Within r2SCAN+rVV10, a surface Al atom (bonded to 6 Ni and 2 Al, and to Cl of the adsorbate; 0.2 Å above the adsorbate-free surface's top heavy atom; one of 2 alike) beside intact adsorbed AlMeCl2 on bare NiAl (110) substrate (surface coverage 1.08 nm⁻²) is found to have a min. Al-Ni bond distance of 2.50 Å, a longest Al–Ni bond length of 2.67 Å, a minimum Al–Al bond length of 2.87 Å, a max. Al-Al bond distance of 2.90 Å and an Al(surface)-Cl(adsorbate) bond distance of 2.42 Å.